Task: estimate the r2SCAN result for ScNiAs [P63mc, No. 186].
Answer: plasma frequency 1.20 eV, rms band velocity at the Fermi level 2.95 ×10⁵ m/s, ρλ 137 ×10⁻¹⁶ Ω m², minimum plasma frequency 0.89 eV, highest plasma frequency ωp in any direction 1.32 eV and best-axis ρλ 127 ×10⁻¹⁶ Ω m²